polar orthorhombic (Pca21) Hf0.5Zr0.5O2 with Zn on 3.12% of the cation sites and compensating vacancies on 1.56% of the O sites, clamped to the polar phase's (111) plane at +2% biaxial strain, in its own lowest orientation, one quasi-random Zr16Hf15ZnO63 cell | PBEsol (remark: not checked against measurements) | energy relative to the polar Pca21 film 0.0 meV per formula unit
reaction Pt(MeCp)(CH3)3* → Pt(cyclo[C(CH2)CHCHCHCH])(CH3)3* + H* on Pt(111) | r²SCAN+rVV10//rev-vdW-DF2 (remark: this method puts whole depositions too far uphill; an adsorbate's ring lies on the surface, and has nearly left its metal) | reaction energy (each species adsorbed separately) -1.67 eV
rearranged, initially bare β-Si$_3$N$_4$(0001) with 2.7 N/nm² each replaced by 3 Br, 1.50 nm² cell | rev-vdW-DF2//r²SCAN+rVV10 (remark: a rebuilt layer, which a real surface needn't reach) | shift of the vacuum level from the unmodified surface (against the potential deep in the slab) -0.05 eV
Fe-segregated Mo(001)/TiN(001) coincidence interface, one solute atom per 0.79 nm², matched at 8:9 surface cells, rotated by 45°, TiN strained by -0.7% and -0.7% | PBEsol (remark: not checked against measurements; an idealized interface, with no sites tried inside the TiN) | segregation energy from a substitutional site in bulk Mo (negative if bound) (most stable site) -1.90 eV
WSi$_2$ (#139), unsupported Ø 2 nm nanowire with [110] axial orientation, made, 106 atoms per repeat, as W36Si70 | PBEsol on rescaled r²SCAN geometries | density of states at the Fermi level 0.482 states/(eV atom)
reaction SiH4* → SiH3* + H* on Si-terminated MnP-type RhSi(011) (axes b < a < c) precovered with 4.4 CH2CHCH2 per nm², 1.58 nm² cell | RPBE//rev-vdW-DF2 (remark: not checked against measurements) | reaction energy (each species adsorbed separately) 0.00 eV
Rh (#225), cleavage along a (111) plane decorated with O interstitials, 4.0 O per nm² or 1 per 4 primitive cells of the plane, neutral cell, cut between atomic planes 2.19 Å apart | r²SCAN (remark: not checked against measurements; r2SCAN probably overstates the clean faces' magnetism) | change in the rigid work of separation per O atom (from the pure crystal's) -2.41 eV | peak traction (in rigid separation) 26.5 GPa | relative change in the peak traction (from the pure crystal's) -23.1 %
clean GaAs(110) surface, C atom (in C4H10Ga; bonded to 3 H and C; one of 2 alike) of reacted GaEt3 (split into C4H10Ga (on As) and C2H5 (on Ga)), coverage 0.74 per nm² | r²SCAN ΔSCF on r²SCAN+rVV10 geometries (remark: its lab check passed, but had no case like this; other products may be lower) | core-level C 1s binding energy (from the vacuum level of the adsorbate-free surface, calibrated to one measured line) 289.47 eV